Simulation summary

DD-r²SCANH gives Ag substituting for Nb in InNbO4 (P2/c) (1 in 4) a calculated occupied-unoccupied gap of 2.634 eV.
HSE06 predicts that an aluminum-for-copper substitution (Al_Cu) in Cu1 H2 O6 Se2 (P2₁/c) (1-in-4 replacement) (remark: not the ground state) has a calculated occupied-unoccupied gap of 0.032 eV, a cell spin magnetic moment of 2 μ_B and a maximum atom-resolved spin moment of 0.618 μ_B.
PBEsol predicts that a manganese-for-ruthenium substitution (Mn_Ru) in Al2 Ru1 (Fddd) (6.25% Mn substitution) has a calculated occupied-unoccupied gap of 0.000 eV.
DD-RSH-CAM predicts that neutral lithium at an interstitial site (Liᵢ) in KMgH₉C₂O₁₀ (P1̄) (cell size N_atoms = 46) has a calculated occupied-unoccupied gap of 5.418 eV, a cell spin magnetic moment of 1 μ_B and a maximum atom-resolved spin moment of 0.288 μ_B.
ωB97X predicts that a cadmium-for-thallium substitution (Cd_Tl) in Br6 Tl2 Zr1 (C2/m) (1-in-8 replacement) has a calculated occupied-unoccupied gap of 5.282 eV, a cell spin magnetic moment of 1 μ_B and a maximum atom-resolved spin moment of 0.414 μ_B.
HSE06 gives Lu1 O24 Sr11 (Amm2) a calculated occupied-unoccupied gap of 2.978 eV and a maximum atom-resolved spin moment of 0.496 μ_B.
HSE06 predicts that a fluorine-for-nitrogen substitution (F_N) in rocksaline MgMoN₂ (1-in-16 replacement) has a calculated occupied-unoccupied gap of 0.000 eV.
HSEsol gives a titanium-for-zirconium substitution (Ti_Zr) in Ge1 Pd1 Zr1 (Pnma) (25% Ti substitution) a calculated occupied-unoccupied gap of 0.000 eV.
r²SCAN+D3(BJ)-ATM gives a bromine-for-sulfur substitution (Br_S) (site 1 of 7) in Hf2 S7 Se1 Zr2 (P3m1) (1-in-28 replacement) a calculated occupied-unoccupied gap of 0.000 eV.
PBEsol predicts that an iridium-for-vanadium substitution (Ir_V) in m-lanthanum vanadate (1-in-4 replacement) has a calculated occupied-unoccupied gap of 1.052 eV.
HISS gives a palladium-for-bismuth substitution (Pd_Bi) (site 2 of 2) in Bi2 O4 Sr1 (C2/m) (25% Pd substitution) a calculated occupied-unoccupied gap of 1.431 eV, a cell spin magnetic moment of 1 μ_B and a maximum atom-resolved spin moment of 0.481 μ_B.
HSE06 predicts that a neutral Y-on-V antisite in YVN2 (P63/mmc) (32-atom cell) has a calculated occupied-unoccupied gap of 0.000 eV.
r²SCAN gives a neutral hafnium-on-palladium antisite (Hf_Pd) in Hf1 Pd1 Si1 (Pnma) (cell size N_atoms = 24) a calculated occupied-unoccupied gap of 0.000 eV.
r²SCAN predicts that a neutral gallium-on-indium antisite (Ga_In) (next to 3 As and 1 Sb) in As1 Ga3 In2 Sb4 (Cm) (cell size N_atoms = 30) has a calculated occupied-unoccupied gap of 0.000 eV.
optB88-vdW gives neutral lithium at an interstitial site (Liᵢ) in Hf2 Se1 Te3 (P3̄m1) (cell size N_atoms = 36) a calculated occupied-unoccupied gap of 0.000 eV.
LDA predicts that a neutral native gallium interstitial (Gaᵢ) in Ga2 In2 S3 Se3 (Cm) (cell size N_atoms = 30) has a calculated occupied-unoccupied gap of 0.000 eV.